First-principles data

rev-vdW-DF2//r2SCAN+rVV10 predicts that the reaction Hf(OiPr)4 → C12H27HfO4* + H* (by C-H scission; Hf(OiPr)4 = tetraisopropoxohafnium) on clean (110) surface of tungsten (lateral cell area: 1.48 nm²) (remark: r2SCAN+rVV10 missed its lab check on barriers) has a reaction barrier from the adsorbed state of 0.62 eV and an E_TS − E(separated reactants) of -2.77 eV.
rev-vdW-DF2//r2SCAN+rVV10 predicts that the ligand transfer F* + GaCl3 → Cl* + GaFCl2, which hands Cl to a top Zn atom (originally bonded to 4 F and 1 O) on fluorinated wurtzite ZnO(10-10), with 11.9 F per nm² (1.34 nm² cell) (remark: r2SCAN+rVV10 missed its lab check on barriers; a higher saddle may lie on the way; a lower path may exist; a surface atom is also pulled from its site; the barrier may be largely the molecule's release from another site; the surface is metastable, as it has a lower form) has an energy barrier from the adsorbed state of 0.56 eV, a transition-state energy vs. reactants at infinite separation of -0.24 eV and a barrier for the reverse step, starting from the adsorbed products of 0.76 eV.
rev-vdW-DF2//r2SCAN+rVV10 predicts that the reaction Si2H6(g) → SiH3* + SiH3* (dissociative adsorption; SiH3 goes to the Si atom and SiH3 to the C atom) at the two atoms of one dimer (bare Si and bare C) on otherwise hydrogen-terminated Si(001) 2x1 surface (2.36 nm² slab cell) (remark: r2SCAN+rVV10 missed its lab check on barriers) has an energy barrier measured from the adsorbed state of 0.50 eV, a saddle-point energy relative to the separated reactants of 0.03 eV, an activation energy of the reverse reaction of 2.52 eV and an overall activation energy, largest rise from any state to a later one of 0.50 eV.
r2SCAN+rVV10 gives the reaction O-WF5* + Si2H6 → O-WHF4* + SiH2(SiH3)F (ligand swap with a co-reactant; following O-H* + WF6 → O-WF5* + HF; the grafted W is bonded to one O of the surface) on α-cristobalite SiO2(101) with 4.9 single silanols per nm² (1.63 nm² cell) (remark: not checked against measurements) an energy barrier measured from the adsorbed state of 1.03 eV, a saddle-point energy relative to the separated reactants of 0.65 eV, a ΔE‡_rev (adsorbed products) of 0.56 eV and an overall energy barrier including desorption (largest rise from any state to a later one) of 1.03 eV.
HSE06-D3(BJ)//r2SCAN+rVV10 with a CCSD(T) cluster correction gives the reaction AlCl3(g) → AlCl2* + Cl* (dissociative adsorption) at two bonded surface atoms (bare Si and bare Si) on otherwise H-covered Si(110) (1.25 nm² cell) (remark: r2SCAN+rVV10 missed its lab check on barriers; a higher saddle may lie on the way; the saddle covers only a later part of the step) an activation energy from the start of the reaction path of 0.03 eV, a saddle-point energy relative to the separated reactants of -2.13 eV and an activation energy of the reverse reaction of 0.04 eV.
ωB97M-V//r2SCAN+rVV10 gives the reaction O-H* + Si2H6 → O-SiH3* + SiH4 (first ligand exchange) on hydroxylated (0001) surface of α-Al₂O₃ with a bridging OH density of 15.3 nm⁻² (1.37 nm² slab cell) (remark: r2SCAN+rVV10 missed its lab check on barriers; a lower path may exist) an energy barrier measured from the adsorbed state of 1.51 eV, a saddle-point energy relative to the separated reactants of 1.07 eV, a ΔE‡_rev (adsorbed products) of 0.90 eV and an overall energy barrier including desorption (largest rise from any state to a later one) of 1.51 eV.
HSE06-D3(BJ)//r2SCAN+rVV10 with a ωB97M-V cluster correction predicts that the reaction Br* + H* → HBr(g) (recombinative desorption) at two neighbouring rebonded atoms at a step's foot (Si-Br and Ge-H) on stepped silicon (001)-(2×1) surface, rebonded SB edge structure, all other surface sites capped by Cl (4.73 nm² slab cell) (remark: r2SCAN+rVV10 missed its lab check on barriers; the saddle may be that of another motion) has an activation barrier of 2.41 eV and a ΔE‡_rev (adsorbed products) of 0.07 eV.
r2SCAN+rVV10 gives the etch step (*N)2(*NH)Si(OH) + HCl(g) → (*N)2(*NH)SiCl + H2O(g) (HCl replacing OH) on (0001)-oriented β-Si₃N₄ covered by OH and NH species at respective areal densities of 6.0 and 6.0 per nm² (periodic slab with a lateral area of 1.50 nm²) (remark: this method missed its lab check on barriers; a lower path may exist; the surface is metastable, as it has a lower form) an activation energy E_a with respect to the adsorbed reactant state of 1.87 eV, a relative TS energy (separated reactants = 0) of 1.50 eV and a ΔE‡_rev (adsorbed products → TS) of 1.66 eV.
optB88-vdW//r2SCAN+rVV10 gives the reaction SiH3Me → SiH2Me* + H* (SiH3Me = methylsilane) on buckled-dimer p(2×2) phase of the clean (100) face of germanium (lateral cell area: 1.28 nm²) (remark: r2SCAN+rVV10 missed its lab check on barriers; a lower path may exist) a reaction barrier from the adsorbed state of 0.78 eV and an E_TS − E(separated reactants) of 0.30 eV.
r2SCAN+rVV10 predicts that the etch step *RhBr + *Br → RhBr2(g) (the Rh is an adatom, and takes Br from the terrace) on Rh(111) with 4.0 Br per nm² on its terrace (0.99 nm² cell) (remark: not checked against measurements; a higher saddle may lie on the way; another form of the site takes a further ligand with no barrier; r2SCAN+rVV10's magnetism here may be an artefact) has an activation barrier of 0.13 eV and a barrier for the reverse step, starting from the adsorbed products of 0.50 eV.
optB88-vdW//r2SCAN+rVV10 gives the reaction [C5H7O2]* + Ru(EtCp)(dmpd) → dmpd* + [C5H7O2]Ru(EtCp)* (Ru(EtCp)(dmpd) = (2,4-dimethylpentadienyl)(ethylcyclopentadienyl)ruthenium) at a full inhibitor layer of acetylacetone (enol) (bound by Hacac → C5H7O2* + ½ H2; 3.4 per nm²), less one molecule per cell, on clean (100)-oriented TiN surface (lateral cell area: 1.78 nm²) (remark: not checked against measurements; a structure isn't fully relaxed; from a constrained structure, not a true saddle; its electronic state is in doubt) a reaction barrier from the adsorbed state of 5.28 eV.
rev-vdW-DF2//r2SCAN+rVV10 gives the reaction SiMe2(NMe2)2 → C6H17N2Si* + H* (by C-H scission; SiMe2(NMe2)2 = bis(dimethylamino)dimethylsilane) on clean (0001) surface of cobalt (lateral cell area: 0.84 nm²) (remark: r2SCAN+rVV10 missed its lab check on barriers; crowded by its periodic images) a reaction barrier from the adsorbed state of 0.58 eV and an E_TS − E(separated reactants) of -0.52 eV.
ωB97M-V//r2SCAN+rVV10 gives the reaction HfCp2Cl2 → Hf(C5H5)2Cl* + Cl* (HfCp2Cl2 = dichlorobis(cyclopentadienyl)hafnium) on amorphous TiO2 with 4.1 OH per nm² (1.46 nm² cell) (remark: r2SCAN+rVV10 missed its lab check on barriers; one patch of a glass that a learned potential made) a reaction barrier from the adsorbed state of 0.12 eV and an E_TS − E(separated reactants) of -1.40 eV.
r2SCAN on r2SCAN+rVV10 geometries gives the reaction Al-O + H2O → Al-OH + H-O of one molecule with one Al-O bond in amorphous Al2SiO5 (at one 1.81 Å bond picked as typical, with the attacked Al bonded to 4 O, and the leaving O to 3 Al at angles of 110° and 115° to the bond) (remark: barely checked against measurements; a learned potential made the glass; other bonds change too; probably about 0.2 eV too low, to judge by coupled cluster on molecules; the search is unsure in glasses with a metal; includes the molecule's move from another atom, where it may react more easily; the attacked bond doesn't fully break) a barrier to reaction from the molecule's energetically most favourable state beside the bond of 2.15 eV.
optB88-vdW//r2SCAN+rVV10 gives the reaction FC6H4NH2 → C6H5FN* + H* (by N-H scission) on clean (111) surface of copper (lateral cell area: 0.88 nm²) (remark: r2SCAN+rVV10 missed its lab check on barriers) a reaction barrier from the adsorbed state of 1.72 eV and an E_TS − E(separated reactants) of 0.73 eV.
r2SCAN+rVV10 predicts that the reaction C2H3O2* + H2 → AcOH + H* at a full inhibitor layer of acetic acid (bound by AcOH + OH* → C2H3O2* + H2O; 6.7 per nm²) on a-HfO₂ with a surface OH coverage of 6.7 per nm² (lateral cell area: 1.19 nm²) (remark: this method missed its lab check on layers' densities and losses; an approximate top, which may be no true saddle; an unconfirmed saddle; one patch of a glass that a learned potential made) has a reaction barrier from the adsorbed state of 2.09 eV and an E_TS − E(separated reactants) of 2.00 eV.
ωB97M-V//r2SCAN+rVV10 predicts that the ligand transfer F* + Si(CH3)4 → CH3* + SiF(CH3)3, which hands CH3 to a top Sc atom (originally bonded to 5 F) on fivefold-coordinated site on ScF₃(100) (lateral cell area of 1.62 nm²) (remark: r2SCAN+rVV10 missed its lab check on barriers) has an energy barrier from the adsorbed state of 1.81 eV, a transition-state energy vs. reactants at infinite separation of 0.98 eV and a barrier for the reverse step, starting from the adsorbed products of 0.92 eV.
r2SCAN+rVV10 gives the reaction Nb-O + H2O → Nb-OH + H-O of one molecule with one Nb-O bond in amorphous Nb2O5 (at one 2.05 Å bond picked as typical, with the attacked Nb bonded to 7 O, and the leaving O to 2 Nb at an angle of 110° to the bond) (remark: barely checked against measurements; a learned potential made the glass; other bonds change too; probably about 0.2 eV too low, to judge by coupled cluster on molecules; the search is unsure in glasses with a metal; includes the molecule's move from another atom, where it may react more easily; the attacked bond doesn't fully break) a barrier to reaction from the molecule's energetically most favourable state beside the bond of 1.54 eV.